First-principles data

Crystal, System, Theory, H-C distance at the transition state (a bond that the reaction forms) [Å], Ge-O distance at the transition state (a bond that the reaction forms) [Å], O-H distance at the transition state (a bond that the reaction breaks) [Å], Ge-C distance at the transition state (a bond that the reaction breaks) [Å]
α-cristobalite SiO2(101) with 4.9 single silanols per nm², "reaction O-H* + GeMe4 → O-GeMe3* + CH4 (first ligand exchange), 1.63 nm² cell", r²SCAN+rVV10, 1.16, 2.69, 1.67, 2.40